Task: estimate the transition-state theory on HSE06-D3(BJ)//r2SCAN+rVV10 result for the reaction Mo(PhEt)(PhEt·H)* + H2 → Mo(PhEt·H)(H2)* + PhEt (with the co-reactant's H-H bond parted) on β-Si3N4(0001) with 6.0 OH and 6.0 NH per nm², carrying the product of O-H* + Mo(PhEt)2 → O-Mo(PhEt)(PhEt·H)* (1.50 nm² cell, gas at 10 Pa) (remark: not checked against measurements; a lower path may exist; from a constrained structure, not a true saddle; the adsorbed product is no minimum; the products lie above the transition state; the reference surface relaxed to a lower form; the slab has a lower form; the surface rearranged as it relaxed; with estimated vibrations).
Answer: log10(r_net / s⁻¹) per site at 150 °C, competing reactions neglected -8.1, log10(r_net / s⁻¹) per site at 250 °C, competing reactions neglected -6.0, log10(r_net / s⁻¹) per site at 350 °C, competing reactions neglected -4.6 and log10(r_net / s⁻¹) per site at 450 °C, competing reactions neglected -3.5

Q: What does transition-state theory on r2SCAN+rVV10 give for the reaction SiH2(NEt2)2 → SiH(NEt2)2* + H* (SiH2(NEt2)2 = bis(diethylamino)silane) at a full inhibitor layer of butanethiol (bound by BuSH → C4H9S* + ½ H2; 6.1 per nm²) on bare Cu(111) surface (1.48 nm² slab cell, gas phase at 10 Pa) (remark: not checked against measurements; a surface atom is drawn up, over an unknown barrier; from a constrained structure, not a true saddle; its electronic state is in doubt; the final products' energy is unknown; with estimated vibrations)?
A: The log10(r_net / s⁻¹) per site at 150 °C, competing reactions neglected is -42.7, the log10(r_net / s⁻¹) per site at 250 °C, competing reactions neglected is -35.1 and the log10(r_net / s⁻¹) per site at 350 °C, competing reactions neglected is -29.8.